La3AgZn2 (No. 123) by r²SCAN -> small-sphere absorption in water over the 400–700 nm range 22 μm²/μm³, small-sphere absorption in water over the 700–1350 nm range 5.2 μm²/μm³
SrGa4Al2 (Immm) by r²SCAN -> small-sphere absorption in water over the 400–700 nm range 9.7 μm²/μm³, small-sphere absorption in water over the 700–1350 nm range 3.5 μm²/μm³